Simulation summary

* orthorhombic copper germanium selenide: vdW-DF-C09 electronic DOS in a window of about ±0.4 eV centered on the Fermi energy 0.187 states/eV per atom
* In$_3$S$_2$Se$_2$ in R3m, #160: SG4 electronic DOS in a window of about ±0.4 eV centered on the Fermi energy 0.329 states/eV per atom
* AsIn$_3$Sb$_2$ in C2/m, #12, $\mathrm{P_{Sb}}$ defect (next to 5 In and 1 Sb), on 1 of 8 sublattice sites: optPBE-vdW electronic DOS in a window of about ±0.4 eV centered on the Fermi energy 0.417 states/eV per atom
* Mg$_8$Au$_3$Bi$_2$ intermetallic in Cmmm, #65, $\mathrm{V_{Mg}}^{×}$ defect (11-fold site), supercell size: 26 atoms: mBEEF electronic DOS in a window of about ±0.4 eV centered on the Fermi energy 0.319 states/eV per atom
* rock-salt indium arsenide, $\mathrm{Ge_{As}}$ defect, on 1 of 16 sublattice sites: OFR2 electronic DOS in a window of about ±0.4 eV centered on the Fermi energy 0.541 states/eV per atom
* Y$_2$Au$_2$Si$_3$ (yttrium gold silicide) in P2$_1$/m, #11, $\mathrm{Au_{Si}}^{×}$ defect (3-fold site), supercell size: 28 atoms: DFT (PBEsol) electronic DOS in a window of about ±0.4 eV centered on the Fermi energy 0.287 states/eV per atom
* PtPdSi2 in P21/m, under -2% of biaxial strain in the (100) plane (on the ordered crystal's own axes): DFT-LDA electronic DOS in a window of about ±0.4 eV centered on the Fermi energy 0.246 states/eV per atom
* MnGaSi in I4/mmm, neutral O interstitial, 30-atom cell: SG4 electronic DOS in a window of about ±0.4 eV centered on the Fermi energy 0.594 states/eV per atom
* ScVFe$_4$ intermetallic in F$\bar{4}$3m, #216, $\mathrm{Ta_{Sc}}$ defect, on 1 of 4 sublattice sites: r2SCAN meta-GGA (remark: doubtful) electronic DOS in a window of about ±0.4 eV centered on the Fermi energy 0.807 states/eV per atom, spin polarisation of the electronic states near the Fermi level -33.04 %, net spin magnetization integrated over the cell 25.08 μ_B, max. atomic spin moment m$_s$ 2.557 μ_B
* MoCu intermetallic in P4/mmm, #123: r2SCAN meta-GGA electronic DOS in a window of about ±0.4 eV centered on the Fermi energy 0.658 states/eV per atom
* La$_5$Pd$_2$Ga intermetallic in Fmmm, #69, $\mathrm{Ga_{i}}^{×}$ defect, supercell size: 32 atoms: MS0 electronic DOS in a window of about ±0.4 eV centered on the Fermi energy 0.953 states/eV per atom
* Ba$_2$Nb$_5$O$_9$ (barium niobium oxide) in P4/mmm, #123, $\mathrm{Ca_{Ba}}$ defect, on 1 of 4 sublattice sites: SOGGA electronic DOS in a window of about ±0.4 eV centered on the Fermi energy 0.198 states/eV per atom
* Ni$_3$In$_2$Bi intermetallic in P$\bar{6}$m2, #187: HSE12 electronic DOS in a window of about ±0.4 eV centered on the Fermi energy 0.276 states/eV per atom
* bismuth oxytelluride (Bi$_2$O$_2$Te) in I4/mmm, #139, $\mathrm{N_{Te}}$ defect, on 1 of 5 sublattice sites: r2SCAN meta-GGA (remark: doubtful: a missing or small moment may come from starting with too little spin, or none) electronic DOS in a window of about ±0.4 eV centered on the Fermi energy 0.256 states/eV per atom
* ScIrCoGa intermetallic in F$\bar{4}$3m, #216: r2SCAN meta-GGA electronic DOS in a window of about ±0.4 eV centered on the Fermi energy 0.320 states/eV per atom
* BGe$_3$Ta$_5$ in P6$_3$/mcm, #193, $\mathrm{V_{Ta}}^{×}$ defect (8-fold site), supercell size: 36 atoms: r2SCAN meta-GGA electronic DOS in a window of about ±0.4 eV centered on the Fermi energy 0.383 states/eV per atom
* Ti$_2$Pt$_3$Ni$_3$ intermetallic in Pmmm, #47: HSE06 hybrid DFT electronic DOS in a window of about ±0.4 eV centered on the Fermi energy 0.285 states/eV per atom
* S$_2$Se$_2$SnTi in Cm, #8, $\mathrm{As_{S}}$ defect (site 3 of 3), on 1 of 12 sublattice sites: HSE06 hybrid DFT electronic DOS in a window of about ±0.4 eV centered on the Fermi energy 0.207 states/eV per atom
* Y3RhAgPdGa3 in P-6: WC electronic DOS in a window of about ±0.4 eV centered on the Fermi energy 0.712 states/eV per atom
* Zr$_5$Te$_6$ (zirconium telluride) in P$\bar{3}$m1, #164, $\mathrm{Mg_{Zr}}$ defect (site 1 of 4), on 1 of 15 sublattice sites: r2SCAN+SOC electronic DOS in a window of about ±0.4 eV centered on the Fermi energy 0.633 states/eV per atom
* Sr$_2$Ir$_3$CuGa$_4$ intermetallic in P$\bar{4}$m2, #115: optB88-vdW electronic DOS in a window of about ±0.4 eV centered on the Fermi energy 0.454 states/eV per atom
* Ni$_3$Au$_4$ intermetallic in I4/mmm, #139, $\mathrm{Ga_{Au}}$ defect (13-fold site), on 1 of 20 sublattice sites: optPBE-vdW electronic DOS in a window of about ±0.4 eV centered on the Fermi energy 1.125 states/eV per atom, net spin magnetization integrated over the cell 3.617 μ_B, max. atomic spin moment m$_s$ 0.410 μ_B
* TiCr$_2$ intermetallic in Fd$\bar{3}$m, #227, $\mathrm{Cu_{Ti}}$ defect, on 1 of 8 sublattice sites: DFT (PBEsol) electronic DOS in a window of about ±0.4 eV centered on the Fermi energy 0.892 states/eV per atom
* PuPt5 in F-43m: HSE06 hybrid DFT (remark: not the ground state) electronic DOS in a window of about ±0.4 eV centered on the Fermi energy 0.884 states/eV per atom, spin polarisation of the electronic states near the Fermi level 43.94 %, max. atomic spin moment m$_s$ 4.612 μ_B
* HfNbInC (hafnium niobium indium carbide) in P$\bar{3}$m1, #164, $\mathrm{V_{C}}^{×}$ defect (next to 6 Nb), supercell size: 32 atoms: HSE06 hybrid DFT electronic DOS in a window of about ±0.4 eV centered on the Fermi energy 0.355 states/eV per atom
* Nb in P63/mmc: HSE06 hybrid DFT electronic DOS in a window of about ±0.4 eV centered on the Fermi energy 0.631 states/eV per atom
* Ta$_{10}$W intermetallic in C2/m, #12: HSE06 hybrid DFT electronic DOS in a window of about ±0.4 eV centered on the Fermi energy 0.983 states/eV per atom
* OSiZr$_3$ in Cmcm, #63, $\mathrm{Pb_{Zr}}$ defect (site 2 of 2), x_Pb = 16.7%: HSE06 hybrid DFT electronic DOS in a window of about ±0.4 eV centered on the Fermi energy 0.409 states/eV per atom
* ZrNbW$_2$N$_4$ (zirconium niobium tungsten nitride) in P$\bar{6}$m2, #187: r2SCAN+SOC electronic DOS in a window of about ±0.4 eV centered on the Fermi energy 0.261 states/eV per atom
* half-Heusler MnNiSb, $\mathrm{Cu_{Ni}}$ defect, on 1 of 8 sublattice sites: DFT (PBEsol) electronic DOS in a window of about ±0.4 eV centered on the Fermi energy 0.312 states/eV per atom, spin polarisation of the electronic states near the Fermi level 48.87 %, net spin magnetization integrated over the cell 32.99 μ_B, max. atomic spin moment m$_s$ 3.713 μ_B
* Mg3RhCu2 in P-3m1, neutral Mg-on-Cu antisite, 36-atom cell: HSE06 hybrid DFT electronic DOS in a window of about ±0.4 eV centered on the Fermi energy 0.339 states/eV per atom
* ScPdAg in Cmcm, neutral Sc vacancy, 36-atom cell: r2SCAN+SOC electronic DOS in a window of about ±0.4 eV centered on the Fermi energy 0.456 states/eV per atom